First-principles data

According to r²SCAN, a neutral Zn vacancy in Zn2Ga [I4/mmm] (27-atom cell) has an average outward movement of the atoms coordinating the defect site of -0.115 Å and a maximum displacement of a host atom from its unrelaxed position of 0.292 Å.
According to r²SCAN, a neutral Pt vacancy in Pt2BiSb [P-6m2] (32-atom cell) has an average outward movement of the atoms coordinating the defect site of -0.058 Å and a maximum displacement of a host atom from its unrelaxed position of 0.325 Å.
At the PBEsol level, a neutral S vacancy in NiCr2S4 [Fd-3m] (28-atom cell) (remark: doubtful) shows an average outward movement of the atoms coordinating the defect site of 0.231 Å and a maximum displacement of a host atom from its unrelaxed position of 0.325 Å.
At the r²SCAN level, a neutral Ti vacancy in TiVMoCo [F-43m] (32-atom cell) shows an average outward movement of the atoms coordinating the defect site of -0.034 Å and a maximum displacement of a host atom from its unrelaxed position of 0.113 Å.
According to r²SCAN, a neutral zirconium vacancy ($\mathrm{V_{Zr}}$) (site 1 of 4) in Zr$_{8}$C$_{4}$O [P$\bar{4}$m2, No. 115] (26-site supercell) has an average outward movement of the atoms coordinating the defect site of 0.093 Å and a maximum displacement of a host atom from its unrelaxed position of 0.166 Å.
At the r²SCAN level, a neutral Mo-on-W antisite in WMo2C3 [P-62m] (36-atom cell) shows an average outward movement of the atoms coordinating the defect site of 0.004 Å and a maximum displacement of a host atom from its unrelaxed position of 0.005 Å.
At the r²SCAN level, a neutral tellurium vacancy ($\mathrm{V_{Te}}$) (site 1 of 6) in Cd$_{5}$Mg$_{2}$STe$_{6}$ [Cm, No. 8] (28-site supercell) shows an average outward movement of the atoms coordinating the defect site of -0.231 Å and a maximum displacement of a host atom from its unrelaxed position of 0.875 Å.
At the r2SCAN+D3(BJ) level, a neutral selenium vacancy ($\mathrm{V_{Se}}$) (site 1 of 3) in Nb$_{2}$PtSe$_{6}$ [C2/m, No. 12] (27-site supercell) shows an average outward movement of the atoms coordinating the defect site of 0.030 Å and a maximum displacement of a host atom from its unrelaxed position of 0.138 Å.
According to r²SCAN, a neutral oxygen vacancy ($\mathrm{V_{O}}$) in Cu$_{2}$LaO$_{4}$ [I4$_{1}$/a, No. 88] (28-site supercell) has an average outward movement of the atoms coordinating the defect site of 0.001 Å and a maximum displacement of a host atom from its unrelaxed position of 0.228 Å.
According to r²SCAN, a neutral Zr vacancy (next to 3 C and 3 N) in Zr3CN [R3m] (35-atom cell) has an average outward movement of the atoms coordinating the defect site of 0.142 Å and a maximum displacement of a host atom from its unrelaxed position of 0.148 Å.
At the r²SCAN level, a neutral cobalt-on-titanium antisite ($\mathrm{Co_{Ti}}$) (12-fold site) in CoTi$_{6}$Se$_{2}$ [P31m, No. 157] (27-site supercell) shows an average outward movement of the atoms coordinating the defect site of -0.043 Å and a maximum displacement of a host atom from its unrelaxed position of 0.148 Å.
At the r²SCAN level, a neutral gallium-on-carbon antisite ($\mathrm{Ga_{C}}$) in GaMo$_{2}$TiC$_{2}$ [P6$_{3}$/mmc, No. 194] (48-site supercell) shows an average outward movement of the atoms coordinating the defect site of 0.208 Å and a maximum displacement of a host atom from its unrelaxed position of 0.258 Å.
According to r²SCAN, a neutral gold vacancy ($\mathrm{V_{Au}}$) (next to 6 Au and 8 Mg) in Au$_{3}$Mg$_{4}$Ge [P4/mmm, No. 123] (32-site supercell) has an average outward movement of the atoms coordinating the defect site of -0.028 Å and a maximum displacement of a host atom from its unrelaxed position of 0.128 Å.
According to r²SCAN, a neutral rhodium vacancy ($\mathrm{V_{Rh}}$) (12-fold site) in Rh$_{6}$MnTi$_{5}$ [P2/m, No. 10] (24-site supercell) has an average outward movement of the atoms coordinating the defect site of -0.038 Å and a maximum displacement of a host atom from its unrelaxed position of 0.083 Å.
At the r²SCAN level, a neutral silicon-on-tin antisite ($\mathrm{Si_{Sn}}$) (site 1 of 3) in Sn$_{3}$Si$_{5}$ [Pmm2, No. 25] (32-site supercell) shows an average outward movement of the atoms coordinating the defect site of -0.167 Å and a maximum displacement of a host atom from its unrelaxed position of 0.170 Å.
At the r2SCAN+rVV10 level, a neutral Ta-on-Hf antisite (next to 6 S) in Hf2TaS4Se2 [P3m1] (36-atom cell) shows an average outward movement of the atoms coordinating the defect site of -0.048 Å and a maximum displacement of a host atom from its unrelaxed position of 0.054 Å.